Simulation summary

NbV3Ni8 in Immm by PET-OMat-S (machine-learned potential) → bulk elastic modulus 196 GPa
HfNb5 in Cmmm by GGA-PBEsol → bulk elastic modulus 165 GPa
In2Ga2AlP5 in Imm2 by PET-OMat-S (machine-learned potential) → bulk elastic modulus 70 GPa
LiTl in Pm-3m by PET-OMAD-S (machine-learned potential) → bulk elastic modulus 32 GPa
ScSbO4 in Cmmm by GGA-PBEsol → bulk elastic modulus 186 GPa
Ta3Mn2 in R-3m by GGA-PBEsol → bulk elastic modulus 237 GPa
PdGa2 in I4/mcm by PET-MAD-S 1.6 (machine-learned potential) → bulk elastic modulus 103 GPa
HfTi3C2N2 in I4/mmm by GGA-PBEsol → bulk elastic modulus 274 GPa